{"compound": "cobalt aluminide (CoAl)", "space_group": "P6̄m2", "method": "DFT-LDA", "density of states N(E) averaged over approximately E_F ± 0.2 eV [states/eV per atom]": 0.787, "Fermi velocity averaged over the Fermi surface [10⁵ m/s]": 3.921, "near-E_F spin polarization [%]": 1.53, "maximum atom-resolved spin moment [μB]": 0.433}
{"compound": "HfSnSe4", "space_group": "P-3m1", "system": "I substituting for Se (next to 3 Hf), 1 in 16", "method": "TPSS", "remark": "doubtful", "net spin magnetic moment per cell [μB]": 0.333, "maximum atom-resolved spin moment [μB]": 0.059}
{"compound": "Si3Ge5", "space_group": "P-43m", "method": "GFN1-xTB (tight binding)", "atomic volume [A^3/atom]": 23}
{"compound": "Ge1 Se2 Sn1 Te2", "system": "two-dimensional crystal", "method": "GGA-PBE", "density of states N(E) averaged over approximately E_F ± 0.4 eV [states/eV per atom]": 0.405}
{"compound": "S1 Se1 W1", "space_group": "R3m", "system": "two-dimensional crystal, thickness 1 layer", "method": "PET-OMat-S (machine-learned potential)", "remark": "doubtful: it includes the strain energy of another functional's geometry", "E_f [eV per atom]": -0.7}
{"compound": "ZnS", "space_group": "P3m1", "method": "GGA-PBE", "lattice parameter along the a axis [angstrom]": 3.846, "lattice parameter c [angstrom]": 6.308}
{"compound": "SnGeS2", "space_group": "Pmc21", "method": "r2SCAN+rVV10", "remark": "doubtful: it includes the strain energy of another functional's geometry", "E_f [eV per atom]": -0.4}
{"compound": "Se1 Te1", "space_group": "C2", "method": "rVV10", "bulk elastic modulus [GPa]": 27}